First-principles data

Compound	Symmetry	System	Method	Remark	Result
NaCl-type NaBr	-	shear strain of +3.38% between the [110] and [001] directions	DFT (PBEsol)	-	energy relative to the unstrained cell 0.856 meV/atom; shear stress 0.311 GPa
CuPt4	I4/m	-1.6% biaxial strain in the (001) plane	hybrid DFT (HSE06)	without LO-TO splitting	highest zone-center phonon 192 cm-1